crystal & case & method & remark & cobalt 2p3/2 core-electron binding energy shift (ΔCEBE) from the same level in the substrate [eV] \\
\hline
clean Co(0001) & surface Co atom (bonded to 9 Co, and to C of the adsorbate; 0.1 Å above the adsorbate-free surface's top heavy atom; one of 2 alike) beside reacted AlEt3 (split into C4H10Al (on Co) and C2H5 (on Co)), surface coverage 1.19 nm⁻² & RPBE ΔSCF on r²SCAN+rVV10 geometries & its lab check passed, but had no case like this; other products may be lower; about the mean of a spin-split line & -0.12 \\